Simulation summary

formula; symmetry; system; method; remark; energy relative to the P31c structure [meV/atom]
beta-germanium nitride; P63/m; -; DFT-r2SCAN; -; 0.05
beta-silicon nitride; -; P63 before optimization; PBE+D3; doubtful: it includes the strain energy of another functional's geometry; -3.68